Relaxed structures from a DFT study of these cases:
- N on Si's site with added H near the interface of pseudomorphic Si0.75Ge0.25 on Si(001)
- N on Si's site near the interface of pseudomorphic Si0.75Ge0.25 on Si(001)

They can include metastable forms and reference structures, such as a clean host or a free molecule. Learned potentials proposed many of the starting structures, and made any amorphous part.

A periodic cell (Ge30HNSi209, charge +2), relaxed in r2SCAN:
241
Lattice="12.174 0 0 0 12.174 0 0 0 32.9198" pbc="T T T"
Si 7.907 0.596 0.686
Si 11.555 1.851 0.692
Si 3.029 3.029 0.711
Si 6.67 4.283 0.689
Ge 10.336 5.471 0.713
Si 1.822 6.682 0.708
Si 5.463 7.923 0.706
Ge 9.114 9.132 0.711
Ge 0.624 10.307 0.69
Si 4.263 11.563 0.715
Ge 0.016 0.025 2.089
Si 3.66 1.215 2.084
Ge 7.309 2.441 2.084
Si 10.968 3.631 2.108
Si 2.406 4.848 2.064
Si 6.104 6.106 2.058
Si 9.75 7.307 2.12
Si 1.231 8.479 2.11
Si 4.859 9.738 2.091
Si 8.475 10.976 2.09
Ge 4.247 5.499 3.441
Si 7.91 6.713 3.438
Si 1.865 0.613 3.473
Si 5.47 1.803 3.466
Si 9.16 3.033 3.478
Si 0.603 4.275 3.462
Si 11.582 7.897 3.475
Si 3.042 9.139 3.468
Si 6.673 10.36 3.465
Ge 10.309 11.573 3.497
Si 6.1 0.012 4.849
Si 3.619 7.322 4.848
Si 7.304 8.521 4.796
Si 10.985 9.715 4.831
Si 2.477 10.977 4.833
Si 9.731 1.249 4.898
Ge 1.22 2.439 4.878
Ge 4.876 3.632 4.885
Ge 8.537 4.882 4.86
Si 0.01 6.079 4.859
Si 7.899 0.656 6.235
Si 1.827 6.688 6.228
Ge 5.489 7.894 6.208
Ge 9.146 9.09 6.203
Ge 0.629 10.375 6.229
Si 4.274 11.623 6.21
Si 11.541 1.836 6.278
Si 3.041 3.055 6.296
Si 6.713 4.265 6.271
Si 10.388 5.471 6.255
Si 0.016 0.037 7.647
Si 3.679 1.231 7.635
Si 7.326 2.458 7.639
Si 2.436 4.885 7.635
Si 6.094 6.068 7.638
Si 9.74 7.26 7.622
Si 1.224 8.505 7.589
Ge 4.902 9.794 7.611
Ge 8.562 10.986 7.617
Si 10.968 3.66 7.651
Si 1.848 0.642 8.998
Si 5.503 1.863 9.001
Si 9.142 3.056 9.027
Si 0.62 4.276 9.015
Si 4.271 5.463 8.991
Si 7.927 6.662 8.982
Ge 11.571 7.927 9.008
Ge 3.023 9.152 9.003
Si 6.736 10.364 9.01
Si 10.391 11.589 9.033
Ge 6.174 0.034 10.395
Si 9.752 1.224 10.383
Si 1.267 2.461 10.371
Si 4.893 3.667 10.383
Si 8.518 4.881 10.39
Si 0.04 6.091 10.398
Ge 3.675 7.282 10.421
Ge 7.357 8.52 10.386
Si 10.979 9.774 10.416
Si 2.4 10.996 10.374
Si 3.065 3.09 11.748
Si 8.003 0.623 11.84
Ge 11.603 1.806 11.763
Si 6.708 4.276 11.763
Ge 10.354 5.555 11.785
Si 1.82 6.686 11.805
Si 5.534 7.87 11.783
Si 9.176 9.174 11.802
Si 0.63 10.357 11.777
Ge 4.248 11.596 11.751
Si 3.671 1.277 13.114
Si 7.347 2.471 13.13
Si 1.259 8.545 13.136
Ge 4.957 9.74 13.143
Ge 10.97 3.671 13.186
Si 2.461 4.877 13.162
Si 6.117 6.077 13.174
Si 9.749 7.398 13.215
Si 8.623 10.96 13.22
Si 0.038 12.141 13.178
Si 1.869 0.624 14.476
Ge 5.499 1.857 14.528
Si 9.107 3.087 14.543
Si 0.66 4.253 14.53
Si 4.274 5.497 14.538
Si 7.932 6.714 14.546
Si 3.079 9.1 14.507
Ge 11.624 8.015 14.625
Si 6.773 10.368 14.56
Si 10.459 11.54 14.638
Si 2.729 11.041 15.681
Si 6.14 0.009 15.901
Ge 9.724 1.235 15.91
Ge 1.245 2.413 15.926
Si 4.873 3.697 15.925
Si 8.515 4.887 15.919
Ge 0.016 6.055 15.935
Si 3.669 7.322 15.913
Si 7.336 8.532 15.911
Si 11.055 9.8 16.187
H 1.042 10.503 16.971
Si 7.902 0.597 17.317
Si 11.591 1.699 17.299
Si 3.062 3.108 17.3
Si 6.695 4.277 17.284
Si 10.337 5.41 17.305
Si 1.808 6.827 17.286
Si 5.492 7.936 17.273
Si 9.127 9.105 17.339
Si 4.306 11.601 17.264
N 0.225 10.232 17.575
Si 3.629 1.237 18.627
Si 7.277 2.434 18.646
Si 2.398 4.951 18.648
Si 6.061 6.096 18.64
Si 1.013 8.698 18.581
Si 4.829 9.751 18.625
Si 12.106 11.912 18.591
Si 10.959 3.56 18.656
Si 9.7 7.242 18.665
Si 8.46 10.926 18.674
Si 1.781 0.514 19.921
Si 2.937 9.193 19.927
Si 5.449 1.822 20.008
Si 9.107 3.019 20.009
Si 0.59 4.252 19.991
Si 4.235 5.492 20.002
Si 7.87 6.677 20.023
Si 11.498 7.912 20.013
Si 6.632 10.335 20.025
Si 10.29 11.504 20.025
Si 1.177 2.381 21.299
Si 3.573 7.333 21.306
Si 6.056 -0.001 21.374
Si 9.722 1.197 21.361
Si 4.836 3.652 21.357
Si 8.493 4.849 21.368
Si 12.153 6.076 21.353
Si 7.261 8.51 21.373
Si 10.903 9.71 21.407
Si 2.412 10.958 21.376
Si 7.893 0.588 22.725
Si 11.548 1.811 22.71
Si 3.003 3.005 22.686
Si 6.663 4.245 22.723
Si 10.32 5.476 22.716
Si 1.795 6.692 22.713
Si 5.41 7.917 22.698
Si 0.579 10.336 22.729
Si 4.236 11.562 22.735
Si 9.076 9.112 22.754
Si 3.623 1.212 24.085
Si 7.282 2.42 24.081
Si 10.938 3.644 24.07
Si 2.4 4.844 24.053
Si 6.038 6.082 24.062
Si 9.705 7.285 24.095
Si 1.188 8.51 24.087
Si 4.838 9.73 24.087
Si 8.49 10.948 24.102
Si 12.148 12.165 24.086
Si 1.8 0.601 25.447
Si 5.455 1.812 25.441
Si 9.11 3.033 25.436
Si 0.585 4.253 25.436
Si 4.225 5.455 25.426
Si 7.869 6.681 25.437
Si 11.536 7.903 25.448
Si 3.015 9.119 25.446
Si 6.663 10.335 25.453
Si 10.325 11.557 25.451
Si 9.719 1.212 26.808
Si 1.196 2.43 26.805
Si 4.848 3.64 26.798
Si 8.491 4.855 26.799
Si 12.151 6.076 26.805
Si 3.626 7.285 26.794
Si 7.281 8.507 26.805
Si 10.935 9.73 26.81
Si 2.413 10.948 26.806
Si 6.059 12.163 26.809
Si 7.89 0.6 28.164
Si 11.546 1.823 28.169
Si 3.026 3.035 28.163
Si 6.67 4.245 28.165
Si 10.32 5.465 28.16
Si 1.805 6.686 28.164
Si 5.454 7.894 28.157
Si 9.108 9.121 28.166
Si 0.591 10.34 28.167
Si 4.237 11.556 28.171
Si 3.636 1.212 29.531
Si 7.282 2.422 29.53
Si 10.938 3.647 29.534
Si 2.422 4.863 29.525
Si 6.064 6.072 29.525
Si 9.718 7.291 29.523
Si 1.207 8.515 29.527
Si 4.856 9.722 29.518
Si 8.505 10.95 29.527
Si 12.164 12.168 29.526
Si 1.813 0.604 30.892
Si 5.459 1.819 30.899
Si 9.108 3.032 30.89
Si 0.6 4.258 30.888
Si 4.241 5.472 30.896
Si 7.888 6.688 30.881
Si 11.55 7.9 30.875
Si 3.04 9.118 30.887
Si 6.677 10.341 30.883
Si 10.337 11.566 30.882
Si 8.486 4.859 32.239
Si 0.011 6.09 32.245
Si 7.268 8.508 32.241
Si 10.946 9.73 32.221
Si 2.467 10.955 32.24
Si 9.734 1.212 32.258
Si 1.211 2.432 32.254
Si 4.848 3.646 32.263
Si 3.642 7.298 32.266
Si 6.078 12.164 32.257

A periodic cell (Ge30HNSi209, charge +2), relaxed in r2SCAN:
241
Lattice="12.174 0 0 0 12.174 0 0 0 32.9198" pbc="T T T"
Si 7.915 0.594 0.689
Si 11.564 1.85 0.694
Si 3.038 3.03 0.712
Si 6.682 4.283 0.692
Ge 10.344 5.47 0.718
Si 1.829 6.682 0.712
Si 5.471 7.923 0.708
Ge 9.123 9.131 0.716
Ge 0.629 10.305 0.693
Si 4.27 11.562 0.716
Ge 0.009 0.022 2.091
Si 3.657 1.213 2.083
Ge 7.307 2.44 2.086
Si 10.968 3.629 2.11
Si 2.405 4.848 2.067
Si 6.104 6.106 2.061
Si 9.748 7.305 2.124
Si 1.228 8.477 2.112
Si 4.855 9.735 2.09
Si 8.469 10.973 2.091
Ge 4.254 5.485 3.445
Si 7.914 6.698 3.445
Si 1.867 0.597 3.47
Si 5.473 1.786 3.465
Si 9.166 3.015 3.48
Si 0.608 4.261 3.467
Si 11.583 7.881 3.481
Si 3.044 9.124 3.471
Si 6.672 10.339 3.467
Ge 10.309 11.554 3.499
Si 3.612 7.308 4.849
Si 7.292 8.504 4.802
Si 10.971 9.697 4.834
Si 2.467 10.962 4.831
Si 6.089 12.165 4.845
Si 9.721 1.23 4.898
Ge 1.215 2.42 4.875
Ge 4.872 3.615 4.883
Ge 8.532 4.864 4.86
Si 0.005 6.065 4.865
Si 7.892 0.62 6.23
Si 1.829 6.661 6.233
Ge 5.484 7.859 6.218
Ge 9.138 9.061 6.21
Ge 0.624 10.346 6.226
Si 4.268 11.594 6.208
Si 11.542 1.803 6.272
Si 3.042 3.023 6.292
Si 6.714 4.231 6.271
Si 10.386 5.442 6.259
Si 0.004 0.006 7.646
Si 3.67 1.201 7.636
Si 7.308 2.418 7.632
Si 10.962 3.625 7.643
Si 2.434 4.853 7.63
Si 6.082 6.026 7.642
Si 9.719 7.229 7.625
Si 1.21 8.48 7.589
Ge 4.886 9.767 7.609
Ge 8.539 10.958 7.624
Si 1.843 0.598 8.993
Si 5.497 1.819 9.005
Si 9.134 3.004 9.004
Si 0.622 4.232 9.002
Si 4.269 5.397 9.004
Si 7.909 6.627 8.99
Ge 11.559 7.887 9.005
Ge 3.015 9.114 9.003
Si 6.717 10.33 9.015
Si 10.385 11.549 9.027
Si 9.736 1.184 10.375
Si 1.26 2.421 10.364
Si 4.866 3.596 10.414
Si 8.494 4.817 10.362
Si 0.028 6.043 10.377
Ge 3.672 7.237 10.403
Ge 7.321 8.487 10.396
Si 10.958 9.736 10.415
Si 2.389 10.958 10.379
Ge 6.143 12.169 10.415
Ge 11.598 1.77 11.741
Ge 10.332 5.482 11.739
Si 7.994 0.584 11.832
Si 3.041 2.98 11.796
Si 6.701 4.221 11.761
Si 1.825 6.617 11.769
Si 5.502 7.845 11.801
Si 9.151 9.142 11.797
Si 0.62 10.306 11.768
Ge 4.23 11.547 11.777
Si 7.321 2.417 13.139
Si 2.457 4.822 13.146
Si 9.713 7.317 13.144
Si 1.263 8.469 13.09
Si 3.583 1.157 13.216
Ge 10.952 3.626 13.172
Si 6.117 6.038 13.157
Ge 4.897 9.693 13.193
Si 8.591 10.932 13.23
Si 0.014 12.109 13.154
Ge 5.47 1.794 14.534
Si 9.097 3.041 14.541
Si 0.657 4.196 14.504
Si 4.289 5.431 14.508
Si 7.928 6.69 14.529
Ge 11.604 7.888 14.49
Si 3.029 9.033 14.534
Si 1.772 0.457 14.603
Si 6.744 10.34 14.569
Si 10.458 11.51 14.607
Ge 9.697 1.193 15.928
Ge 1.212 2.375 15.929
Si 4.875 3.653 15.918
Si 8.52 4.874 15.903
Ge 0.04 6.015 15.903
Si 3.726 7.255 15.881
Si 7.412 8.538 15.909
Si 6.004 12.109 15.931
Si 11.218 9.699 15.986
Si 2.266 10.722 15.967
N 0.747 9.948 16.971
Si 1.895 6.69 17.243
Si 7.829 0.579 17.303
Si 11.518 1.875 17.327
Si 3.063 3.052 17.287
Si 6.7 4.271 17.272
Si 10.329 5.487 17.28
Si 5.545 7.928 17.252
Si 9.267 9.17 17.294
Si 4.131 11.501 17.288
H 0.487 10.772 17.582
Si 1.199 8.623 18.38
Si 3.638 1.218 18.638
Si 7.286 2.444 18.64
Si 2.442 4.882 18.648
Si 6.093 6.101 18.63
Si 9.734 7.318 18.641
Si 4.886 9.736 18.628
Si 10.925 3.708 18.676
Si 8.527 10.967 18.65
Si 12.086 0.242 18.837
Si 11.593 8.012 19.888
Si 2.983 9.204 19.892
Si 1.835 0.668 20.041
Si 5.465 1.838 20
Si 9.106 3.062 20.012
Si 0.607 4.302 19.998
Si 4.263 5.507 19.994
Si 7.906 6.718 20
Si 6.699 10.358 20
Si 10.303 11.613 20.054
Si 0.017 6.177 21.303
Si 3.593 7.36 21.293
Si 10.953 9.768 21.346
Si 2.423 10.985 21.35
Si 6.081 0.018 21.359
Si 9.703 1.272 21.41
Si 1.204 2.5 21.39
Si 4.861 3.678 21.357
Si 8.507 4.901 21.364
Si 7.292 8.541 21.363
Si 7.884 0.634 22.747
Si 11.559 1.857 22.734
Si 3.049 3.081 22.735
Si 6.686 4.286 22.724
Si 10.36 5.532 22.678
Si 1.821 6.736 22.706
Si 5.436 7.95 22.683
Si 9.129 9.147 22.712
Si 0.602 10.372 22.713
Si 4.255 11.582 22.714
Si 12.168 0.025 24.083
Si 3.645 1.241 24.078
Si 7.284 2.469 24.097
Si 10.954 3.707 24.068
Si 2.422 4.912 24.079
Si 6.053 6.124 24.059
Si 9.732 7.329 24.076
Si 1.207 8.553 24.08
Si 4.858 9.761 24.077
Si 8.518 10.975 24.082
Si 1.823 0.629 25.442
Si 9.129 3.075 25.432
Si 0.605 4.29 25.441
Si 4.253 5.503 25.442
Si 7.896 6.717 25.423
Si 11.56 7.933 25.441
Si 3.037 9.153 25.441
Si 6.691 10.359 25.437
Si 10.345 11.586 25.443
Si 5.465 1.847 25.451
Si 6.079 0.015 26.8
Si 9.736 1.246 26.799
Si 1.211 2.46 26.801
Si 4.854 3.675 26.806
Si 8.502 4.894 26.797
Si 12.163 6.112 26.809
Si 3.639 7.328 26.803
Si 7.298 8.537 26.8
Si 10.95 9.76 26.806
Si 2.429 10.979 26.805
Si 7.909 0.625 28.158
Si 11.565 1.845 28.165
Si 3.036 3.061 28.168
Si 6.686 4.272 28.165
Si 10.335 5.491 28.161
Si 1.823 6.712 28.168
Si 5.476 7.921 28.16
Si 9.127 9.143 28.165
Si 0.608 10.362 28.165
Si 4.259 11.578 28.167
Si -0.001 0.016 29.525
Si 3.647 1.234 29.529
Si 7.292 2.445 29.528
Si 10.947 3.668 29.531
Si 2.427 4.886 29.53
Si 6.072 6.097 29.527
Si 9.727 7.315 29.525
Si 1.214 8.539 29.53
Si 4.866 9.747 29.521
Si 8.516 10.975 29.524
Si 1.827 0.615 30.892
Si 5.473 1.833 30.899
Si 9.122 3.044 30.889
Si 0.609 4.272 30.891
Si 4.253 5.485 30.898
Si 7.902 6.702 30.884
Si 11.562 7.913 30.879
Si 3.053 9.13 30.89
Si 6.692 10.355 30.884
Si 10.35 11.578 30.883
Si 8.492 4.871 32.239
Si 0.013 6.102 32.249
Si 7.272 8.522 32.243
Si 10.948 9.742 32.223
Si 2.468 10.966 32.242
Si 6.081 0.002 32.258
Si 9.737 1.223 32.259
Si 1.215 2.444 32.254
Si 4.853 3.659 32.265
Si 3.645 7.309 32.268

A periodic cell (Ge30HNSi209, charge +2), relaxed in r2SCAN:
241
Lattice="12.174 0 0 0 12.174 0 0 0 32.9198" pbc="T T T"
Si 7.914 0.598 0.692
Si 11.563 1.854 0.697
Si 3.037 3.033 0.715
Si 6.68 4.286 0.694
Ge 10.345 5.474 0.719
Si 1.83 6.684 0.714
Si 5.471 7.927 0.71
Ge 9.121 9.135 0.718
Ge 0.629 10.309 0.695
Si 4.269 11.566 0.718
Ge 0.011 0.025 2.093
Si 3.657 1.216 2.086
Ge 7.307 2.443 2.088
Si 10.967 3.632 2.112
Si 2.405 4.85 2.069
Si 6.104 6.108 2.061
Si 9.748 7.308 2.124
Si 1.229 8.48 2.113
Si 4.856 9.739 2.093
Si 8.47 10.977 2.094
Ge 4.247 5.496 3.446
Si 7.908 6.708 3.445
Si 1.861 0.61 3.474
Si 5.467 1.798 3.468
Si 9.159 3.028 3.484
Si 0.6 4.274 3.469
Si 11.577 7.893 3.482
Si 3.038 9.134 3.472
Si 6.668 10.352 3.47
Ge 10.304 11.567 3.502
Si 6.086 0.004 4.849
Si 3.607 7.317 4.849
Si 7.289 8.512 4.801
Si 10.968 9.708 4.835
Si 2.463 10.972 4.831
Si 9.716 1.242 4.901
Ge 1.208 2.433 4.878
Ge 4.866 3.625 4.885
Ge 8.526 4.875 4.862
Si 12.17 6.076 4.866
Si 7.884 0.642 6.236
Si 1.816 6.679 6.232
Ge 5.473 7.876 6.218
Ge 9.128 9.078 6.21
Ge 0.614 10.365 6.227
Si 4.258 11.612 6.209
Si 11.53 1.825 6.276
Si 3.03 3.045 6.295
Si 6.701 4.25 6.274
Si 10.371 5.465 6.265
Si 12.167 0.025 7.646
Si 3.657 1.218 7.633
Si 7.3 2.441 7.638
Si 10.951 3.648 7.648
Si 2.422 4.874 7.633
Si 6.07 6.044 7.644
Si 9.705 7.25 7.633
Si 1.2 8.496 7.587
Ge 4.877 9.781 7.607
Ge 8.531 10.971 7.622
Si 1.828 0.624 8.994
Si 5.478 1.843 9.003
Si 9.121 3.039 9.015
Si 0.606 4.263 9.009
Si 4.249 5.429 9.008
Si 7.886 6.654 9
Ge 11.545 7.914 9.007
Ge 2.998 9.138 9.002
Si 6.703 10.35 9.013
Si 10.368 11.574 9.027
Ge 6.126 0.013 10.403
Si 9.72 1.208 10.373
Si 1.246 2.446 10.363
Si 4.85 3.623 10.407
Si 8.483 4.855 10.379
Si 0.017 6.076 10.388
Ge 3.651 7.265 10.412
Ge 7.286 8.509 10.409
Si 10.942 9.76 10.414
Si 2.369 10.978 10.376
Ge 11.578 1.8 11.738
Si 7.966 0.612 11.82
Si 3.023 3.017 11.791
Si 6.675 4.255 11.759
Ge 10.324 5.53 11.762
Si 1.805 6.661 11.789
Si 5.458 7.882 11.831
Si 9.127 9.161 11.789
Si 0.598 10.336 11.771
Ge 4.21 11.571 11.766
Si 7.299 2.445 13.126
Si 2.445 4.855 13.146
Si 1.237 8.514 13.117
Si 3.583 1.185 13.191
Ge 10.943 3.655 13.171
Si 6.091 6.063 13.164
Si 9.701 7.37 13.176
Ge 4.83 9.736 13.229
Si 8.543 10.944 13.2
Si 12.164 12.135 13.152
Ge 5.45 1.824 14.528
Si 9.069 3.076 14.52
Si 0.639 4.252 14.504
Si 4.26 5.476 14.521
Si 7.908 6.701 14.532
Si 1.763 0.512 14.574
Ge 11.592 7.965 14.551
Si 2.941 9.113 14.617
Si 6.711 10.357 14.564
Si 10.401 11.531 14.572
Ge 9.647 1.205 15.874
Ge 1.225 2.414 15.896
Si 4.863 3.684 15.915
Si 8.511 4.881 15.904
Ge 0.023 6.054 15.917
Si 3.684 7.302 15.897
Si 7.364 8.538 15.893
Si 5.991 12.133 15.917
Si 11.146 9.803 16.048
Si 2.166 10.859 16.061
Si 11.547 1.732 17.226
N 0.532 10.321 17.222
Si 7.819 0.565 17.296
Si 3.045 3.113 17.288
Si 6.692 4.275 17.27
Si 10.346 5.407 17.281
Si 1.841 6.804 17.261
Si 5.515 7.938 17.258
Si 9.211 9.121 17.286
Si 4.125 11.534 17.296
Si 12.013 11.781 18.227
Si 1.117 8.76 18.449
Si 3.729 1.282 18.62
Si 7.318 2.442 18.625
Si 10.976 3.567 18.65
Si 2.427 4.954 18.647
Si 6.089 6.104 18.628
Si 9.739 7.258 18.631
Si 4.863 9.747 18.629
Si 8.479 10.913 18.63
H 1.121 12.125 19.096
Si 11.569 7.968 19.916
Si 2.98 9.203 19.911
Si 10.354 11.47 19.93
Si 5.529 1.853 20.021
Si 9.138 3.03 19.995
Si 0.612 4.282 19.973
Si 4.264 5.51 19.995
Si 7.909 6.693 19.997
Si 6.674 10.335 20.012
Si 2.126 0.702 20.202
Si 9.797 1.192 21.298
Si 8.528 4.868 21.35
Si 0.019 6.129 21.306
Si 3.599 7.345 21.309
Si 6.111 0.003 21.364
Si 1.194 2.49 21.38
Si 4.879 3.68 21.358
Si 7.299 8.515 21.363
Si 10.958 9.715 21.361
Si 2.487 10.932 21.429
Si 7.963 0.588 22.692
Si 11.563 1.819 22.723
Si 3.071 3.047 22.724
Si 6.708 4.266 22.72
Si 10.359 5.51 22.683
Si 1.82 6.708 22.704
Si 5.448 7.93 22.691
Si 9.125 9.127 22.726
Si 0.603 10.355 22.727
Si 4.316 11.571 22.766
Si 0.008 0.005 24.093
Si 3.664 1.224 24.096
Si 7.333 2.426 24.055
Si 10.963 3.675 24.056
Si 2.432 4.88 24.073
Si 6.072 6.098 24.061
Si 9.742 7.304 24.08
Si 1.217 8.524 24.083
Si 4.889 9.728 24.104
Si 8.537 10.956 24.087
Si 5.506 1.825 25.435
Si 9.14 3.055 25.427
Si 0.609 4.266 25.434
Si 4.263 5.478 25.434
Si 7.905 6.702 25.43
Si 11.564 7.917 25.445
Si 3.045 9.133 25.445
Si 1.834 0.614 25.451
Si 6.713 10.347 25.455
Si 10.355 11.57 25.453
Si 6.094 0.001 26.807
Si 9.747 1.232 26.803
Si 1.221 2.444 26.805
Si 4.882 3.652 26.794
Si 8.516 4.873 26.794
Si 0 6.089 26.804
Si 3.652 7.303 26.801
Si 7.316 8.519 26.809
Si 10.963 9.742 26.812
Si 2.44 10.959 26.809
Si 7.918 0.616 28.165
Si 11.571 1.835 28.17
Si 3.054 3.047 28.16
Si 6.697 4.261 28.166
Si 10.343 5.477 28.16
Si 1.829 6.697 28.165
Si 5.482 7.91 28.16
Si 9.137 9.133 28.174
Si 0.616 10.351 28.17
Si 4.265 11.569 28.17
Si 0.007 0.004 29.528
Si 3.655 1.223 29.531
Si 7.301 2.435 29.532
Si 10.956 3.658 29.535
Si 2.442 4.872 29.525
Si 6.082 6.086 29.527
Si 9.738 7.3 29.527
Si 1.224 8.524 29.53
Si 4.875 9.735 29.521
Si 8.525 10.964 29.53
Si 1.83 0.612 30.895
Si 5.476 1.829 30.901
Si 9.126 3.041 30.894
Si 0.618 4.265 30.89
Si 4.259 5.481 30.898
Si 7.905 6.697 30.885
Si 11.567 7.907 30.881
Si 3.056 9.126 30.89
Si 6.694 10.351 30.887
Si 10.354 11.575 30.888
Si 8.496 4.867 32.242
Si 0.021 6.096 32.249
Si 7.278 8.517 32.244
Si 10.954 9.735 32.225
Si 2.473 10.961 32.243
Si 9.742 1.219 32.263
Si 1.219 2.438 32.257
Si 4.857 3.654 32.266
Si 3.651 7.305 32.269
Si 6.086 12.171 32.26
